Crystal & Space group & Case & Functional & Result \\
\hline
gamma-H₂CdO₂ & - & +3% (001) biaxial strain, out-of-plane dimension fixed & PBEsol & energy relative to the unstrained structure 7.264 meV atom⁻¹; average in-plane stress (σxx + σyy)/2 (tensile > 0) 3.597 GPa \\
orthorhombic HZnOF & Pnma & sheared by +1.5% between the [100] and [010] axes & LDA & energy relative to the unstrained structure 0.218 meV atom⁻¹; shear stress τ 0.514 GPa \\
Pb2CdI6 & P-31m & -0.75% biaxial strain in the (0001) plane & LDA & energy relative to the unstrained structure 0.496 meV atom⁻¹; average in-plane stress (σxx + σyy)/2 (tensile > 0) -0.282 GPa \\
tetragonal CuAlSe₂ (copper aluminum diselenide) & P4₂/m & under biaxial strain of +0.75% in the (001) plane & r²SCAN+rVV10 & energy relative to the unstrained structure 0.338 meV atom⁻¹; average in-plane stress (σxx + σyy)/2 (tensile > 0) 0.281 GPa \\
CaAu2AgZn2 & P-3m1 & -1% biaxial strain in the (0001) plane & MACE-MPA-0 (machine-learned potential) & energy relative to the unstrained structure 1.612 meV atom⁻¹; average in-plane stress (σxx + σyy)/2 (tensile > 0) -1.308 GPa \\
orthorhombic In₃AlP₃Sb & Pmm2 & under biaxial strain of +2% in the (100) plane & r²SCAN & energy relative to the unstrained structure 8.442 meV atom⁻¹; average in-plane stress (σxx + σyy)/2 (tensile > 0) 2.507 GPa \\
TiZrSnS6 & Cm & -0.8% biaxial strain in the (001) plane & r²SCAN+D3(BJ) & energy relative to the unstrained structure 0.834 meV atom⁻¹; average in-plane stress (σxx + σyy)/2 (tensile > 0) -0.768 GPa \\
rhombohedral Na₄RaP₂ & R3̄m & uniaxial [11̄00] strain of -2% & r²SCAN+D3(BJ)+SOC & energy relative to the unstrained structure 2.102 meV atom⁻¹; applied uniaxial stress (σ > 0 for tension) -1.342 GPa \\
hexagonal diamond Si & P63/mmc & +1% uniaxial strain along [0001] & GFN1-xTB (tight binding) & energy relative to the unstrained structure 1.041 meV atom⁻¹; applied uniaxial stress (σ > 0 for tension) 1.513 GPa \\
orthorhombic SnSTe & I2₁2₁2₁ & uniaxial [100] strain of -2% & PBEsol & energy relative to the unstrained structure 0.762 meV atom⁻¹; applied uniaxial stress (σ > 0 for tension) -0.372 GPa \\
rhombohedral GeC (germanium carbide) & R3̄m & +3% (101̄0) biaxial strain, out-of-plane dimension fixed & PET-OMat-S (machine-learned potential) & energy relative to the unstrained structure 25.45 meV atom⁻¹; average in-plane stress (σxx + σyy)/2 (tensile > 0) 9.993 GPa \\
In4NPAs2 & P3m1 & -1.5% biaxial strain in the (10-10) plane & GFN1-xTB (tight binding) & energy relative to the unstrained structure 2.233 meV atom⁻¹; average in-plane stress (σxx + σyy)/2 (tensile > 0) -0.908 GPa \\
trigonal GaAlBAs₃ & P3m1 & under biaxial strain of -3% in the (0001) plane & PBEsol & energy relative to the unstrained structure 20.45 meV atom⁻¹; average in-plane stress (σxx + σyy)/2 (tensile > 0) -5.814 GPa \\
Zn5STe4 & R3m & +2.25% shear strain between [11-20] and [0001] & Stillinger-Weber (force field) & energy relative to the unstrained structure 0.972 meV atom⁻¹; shear stress τ 0.520 GPa \\
monoclinic SiO₂ (silica) & P2₁/c & under biaxial strain of -0.8% in the (001) plane & PBEsol & energy relative to the unstrained structure -0.232 meV atom⁻¹; average in-plane stress (σxx + σyy)/2 (tensile > 0) -0.085 GPa \\
zinc-blende cadmium telluride & F4̄3m & +2% (110) biaxial strain, out-of-plane dimension fixed & PET-OMAD-S+D3(BJ) (machine-learned potential) & energy relative to the unstrained structure 7.853 meV atom⁻¹; average in-plane stress (σxx + σyy)/2 (tensile > 0) 1.840 GPa \\